DFT results

GeNi4Sn3Sr2 (P-4m2, No. 115); DFT (r2SCAN); hyperbolic bandwidth 0.00 eV; interband ε2 averaged over 800–2500 nm 38
Ga2MgSr3 (P4/mmm, No. 123); DFT (r2SCAN); D(EF) 0.63 per eV per atom